CrO₄W (Cmmm) was studied in r2SCAN+U, where its E_f equals -2.26 eV per atom.
EuYN2 (P4/nmm) was studied in DFT (r2SCAN), where its bulk modulus equals 146 GPa.
Within DFT (r2SCAN), Cl₄Li₄MnO (Cm) is found to have a density ρ of 2.53 g/cc, a formation energy ΔEcp relative to the most competing phases of 40 meV atom⁻¹ and a cohesive energy of 3.75 eV per atom.
FeMnO₈Re₂ (P1) was studied in r2SCAN+U, where its volume equals 11.3 Å³ per atom.